Calculated properties

SnSi2 (C2/m) was studied in GGA-PBEsol, where its mean density of states in a window of roughly ±0.4 eV centred on E_F equals 0.156 states/eV per atom.
Within r²SCAN, Janus PtSSe (P3m1, trigonal) (P3m1 configuration, 100% heteroatomic pairs) is found to have a mean density of states in a window of roughly ±0.4 eV centred on E_F of 0.145 states/eV per atom.